{"formula": "orthorhombic IrPtGeSi", "sg": "Pmn2_1", "xc": "r2SCAN", "density of electronic states g(E) within roughly 0.2 eV on either side of the Fermi level [states/eV per atom]": 0.131}
{"formula": "TiMoGe2Si2", "sg": "C2", "case": "+2.4% biaxial strain in the (100) plane, other dimensions held", "xc": "PBE", "density of electronic states g(E) within roughly 0.2 eV on either side of the Fermi level [states/eV per atom]": 0.453}
{"formula": "cubic Ag3Sb", "sg": "Pm-3m", "case": "pressure: 5 GPa", "xc": "LDA", "density of electronic states g(E) within roughly 0.2 eV on either side of the Fermi level [states/eV per atom]": 0.275}
{"formula": "Ga3AsSb2", "sg": "P3m1", "xc": "LAK", "remark": "doubtful", "density of electronic states g(E) within roughly 0.2 eV on either side of the Fermi level [states/eV per atom]": 0.013}
{"formula": "trigonal In2NAs", "sg": "P3m1", "xc": "PBEsol", "density of electronic states g(E) within roughly 0.2 eV on either side of the Fermi level [states/eV per atom]": 0.197}
{"formula": "B2 YZn", "sg": "Pm-3m", "xc": "r2SCAN", "density of electronic states g(E) within roughly 0.2 eV on either side of the Fermi level [states/eV per atom]": 0.919, "average band velocity magnitude at EF [10⁵ m/s]": 3.780}
{"formula": "hcp iron", "case": "[11-20] axis strained uniaxially by +3%", "xc": "PW91", "remark": "doubtful", "density of electronic states g(E) within roughly 0.2 eV on either side of the Fermi level [states/eV per atom]": 1.307, "average band velocity magnitude at EF [10⁵ m/s]": 3.467, "strain-induced change in total energy [meV/atom]": 12.17, "uniaxial stress σ (positive in tension) [GPa]": 12.11}
{"formula": "trigonal Ga3NAs2", "sg": "P3m1", "xc": "PBE", "density of electronic states g(E) within roughly 0.2 eV on either side of the Fermi level [states/eV per atom]": 0.103}
{"formula": "orthorhombic W2ZrTiN4", "sg": "Pmm2", "xc": "PBE", "density of electronic states g(E) within roughly 0.2 eV on either side of the Fermi level [states/eV per atom]": 0.477}
{"formula": "orthorhombic TiTaSi4", "sg": "F222", "xc": "PW91", "density of electronic states g(E) within roughly 0.2 eV on either side of the Fermi level [states/eV per atom]": 0.265}
{"formula": "orthorhombic Cd2Mg2S3Te", "sg": "Pmmm", "case": "pressure: 2 GPa", "xc": "r2SCAN+D4", "density of electronic states g(E) within roughly 0.2 eV on either side of the Fermi level [states/eV per atom]": 0.054}
{"formula": "monoclinic ZrMoS5", "sg": "Pm", "case": "pressure: 6 GPa", "xc": "PBEsol", "remark": "doubtful", "density of electronic states g(E) within roughly 0.2 eV on either side of the Fermi level [states/eV per atom]": 0.200}